DFT results

formula; case; theory; remark; shift of the vacuum level from the unmodified surface (against the potential deep in the slab) [eV]
HF-loaded (2.0 per nm²) GaN(10-10) with one OH bound to each top Ga and one H bound to each top N; periodic surface cell, 0.99 nm² in area; rev-vdW-DF2//r2SCAN+rVV10; a rebuilt layer, which a real surface needn't reach; -0.36
hydroxylated m-ZrO2(001) [7.5 bridging OH nm⁻², 3.7 OH nm⁻² → Br]; periodic surface cell, 1.07 nm² in area; RPBE//r2SCAN+rVV10; -; 0.93
initially clean amorphous Al2O3 with 0.9 O atoms per nm² replaced by S; periodic surface cell, 1.11 nm² in area; RPBE//r2SCAN+rVV10; one patch of a glass that a learned potential made; 0.22